Simulation summary

Compound & Space group & Case & Theory & Remark & Result & measured \\
\hline
trigonal C$_2$Ga$_2$HfV$_3$ & P3m1, no. 156 & - & PET-OMat-S (machine-learned potential) & - & bulk modulus 149 GPa & - \\
orthorhombic CN$_3$VW$_3$ & Pmm2, no. 25 & - & r²SCAN & - & lattice constant a 2.798 Å; lattice constant b 2.859 Å; lattice constant c 9.845 Å; density 13.84 g/cm³; mean distance to the nearest neighbour 2.148 Å & - \\
hexagonal close-packed Ru & - & uniaxial strain ε = -2% along [1-100] & GFN1-xTB (tight binding) & - & lowest optical phonon at the zone centre (negative if imaginary) 154.0 cm⁻¹ & - \\
trigonal ordered Ga$_{0.5}$Al$_{0.5}$N & P3m1, no. 156 & biaxial ε$_∥$ = +1.2%, (10-10) plane & SevenNet-l3i5+D3(BJ) (machine-learned potential) & - & energy relative to the unstrained cell 3.593 meV/atom; mean in-plane stress, positive in tension 4.331 GPa & - \\
cubic AlO$_4$Ta & F-43m, no. 216 & - & r²SCAN & without LO-TO splitting & highest zone-center phonon frequency 1067 cm⁻¹ & - \\
trigonal Mg$_5$O$_6$Zn & P-3m1, no. 164 & at a pressure of 5 GPa & HSE & - & calculated smallest direct gap 5.594 eV & - \\
monoclinic Nb$_2$O$_6$Sr & C2/m, no. 12 & - & r²SCAN & - & lattice constant a 9.989 Å; lattice constant b 3.869 Å; lattice constant c 7.540 Å; density 4.630 g/cm³; mean distance to the nearest neighbour 1.937 Å; β of the conventional cell 114.6 ° & Nb2O6Sr (monoclinic, P21/c): density = 5.11 g/cm³ (298 K) \\
paramontroseite O$_2$V & - & biaxial ε$_∥$ = +1%, (001) plane & PBEsol+U & - & net magnetic moment 0.33 μB per atom & - \\
monoclinic BiCd$_2$P$_3$Si$_2$ & C2, no. 5 & - & GGA-PBEsol & without LO-TO splitting & highest zone-center phonon frequency 459 cm⁻¹ & - \\
trigonal AlIn$_2$NSb$_2$ & P3m1, no. 156 & at a pressure of 4 GPa & PET-OMat-S (machine-learned potential) & - & volume 24.8 Å³ per atom & - \\
MgP4 & P21/c & at 7.5 GPa & vdW-DF3-opt2 & - & calculated smallest direct gap 0.383 eV & - \\
β-Mg$_2$Si & - & +2.4% strain along [001], no Poisson relaxation & GGA-PBEsol & - & lowest optical phonon at the zone centre (negative if imaginary) 239.0 cm⁻¹ & - \\